RPBE-D3//r²SCAN+rVV10 run on aniline adsorbed on diamond(100)-(2×1), with one H on each dimer atom, coverage 0.99 per nm², intact (remark: not checked against measurements) finished: adsorption energy, defined as E(adsorbate/surface) − E(surface) − E(free adsorbate) = -0.47 eV
rev-vdW-DF2 run on BCl3/Cu(111) adsorption system (remark: this method missed its lab check) finished: energy of adsorption (negative = exothermic) = -0.41 eV, formation energy (gas-phase references: HCl, BH3, H2) = -2.82 eV
RPA@PBEsol//r²SCAN+rVV10 run on H2S adsorbed on hydroxylated monoclinic HfO2(-111), with 2.3 terminal OH, 2.3 bridging OH and 2.3 H2O per nm², coverage 0.76 per nm², intact (remark: not checked against measurements; at best metastable, as a reacted form is lower in r2SCAN+rVV10) finished: adsorption energy, defined as E(adsorbate/surface) − E(surface) − E(free adsorbate) = -0.53 eV
rev-vdW-DF2//r²SCAN+rVV10 run on CO2 adsorbed on Si(100)-(2×1), with one OH and one H on each dimer, and every OH on the same side of the row, coverage 0.85 per nm², intact (remark: not checked against measurements; at best metastable, as a reacted form is lower in r2SCAN+rVV10) finished: adsorption energy, defined as E(adsorbate/surface) − E(surface) − E(free adsorbate) = -0.26 eV
rev-vdW-DF2 run on N2H4/Mo(111) adsorption system (remark: this method missed its lab check) finished: energy of adsorption (negative = exothermic) = -1.47 eV, formation energy referenced to gas-phase NH3 and H2 = 0.42 eV
RPBE-D3//r²SCAN+rVV10 run on neopentane adsorbed on hydroxylated α-Al2O3(0001), with 15.3 bridging OH per nm², coverage 0.73 per nm², intact (remark: not checked against measurements) finished: adsorption energy, defined as E(adsorbate/surface) − E(surface) − E(free adsorbate) = -0.43 eV
HSE06-D3//r²SCAN+rVV10 run on H2 adsorption on AlN(0001) covered by NH2 on 0.75 and NH3 on 0.25 of the top Al atoms, coverage 1.00 per nm², intact (remark: not checked against measurements; the slab has an unscreened polarization field) finished: adsorption energy, defined as E(adsorbate/surface) − E(surface) − E(free adsorbate) = -0.07 eV
RPBE-D3//r²SCAN+rVV10 run on hexafluorobutadiene adsorbed on dried amorphous SiO2, with strained, exposed Si and 1.4 free OH per nm², coverage 0.69 per nm², intact (remark: the same calculation in r2SCAN+rVV10 missed its lab check; one small patch, and a learned potential made the glass; the surface is metastable, as it has a lower form; at best metastable, as a reacted form is lower in r2SCAN+rVV10) finished: adsorption energy, defined as E(adsorbate/surface) − E(surface) − E(free adsorbate) = -0.23 eV